DFT results

| Formula | Symmetry | Case | Method | Remark | Result |
|---|---|---|---|---|---|
| BiCoO(AsO4) | P-1 | - | r²SCAN+U | - | rigidity modulus 32 GPa; Young's modulus 83 GPa |
| monoclinic MoTc2P12 | C2/c | - | r²SCAN | - | total magnetic moment per atom 0.0 μ_B/atom |
| hexagonal Sr2Pt7Ga12 | P-6 | - | BEEF-vdW | - | atomic volume 19 A^3/atom |
| orthorhombic La2Cu2Al | Immm | - | r²SCAN | - | volumetric mass density 6.38 g/cm3; E_compound − E_competing phases 9 meV atom⁻¹; cohesive energy E_c 4.14 eV/atom; density of states at the Fermi level 1.00 per eV per atom |
| tetragonal LaSnO | P4/nmm | (1 0 1) slab | r²SCAN | - | E_vac − E_F 3.2 eV |
| monoclinic Ag8Zn4In | C2/m | - | r²SCAN | - | ΔH_f 0.0 eV/atom |
| Ni4Ta2O9 | P-3c1 | (0001) surface | BEEF-vdW, on RPBE's structures | - | BEEF-vdW hydrogen adsorption energy E_ads 0.11 eV; BEEF-vdW oxygen adsorption energy E_ads 2.41 eV; ΔE_H* − ΔE_O* from BEEF-vdW -2.31 eV |
| CsWCl6 | C2/c | - | r²SCAN | the magnetic order is undecided | total magnetic moment per atom 0.0 μ_B/atom |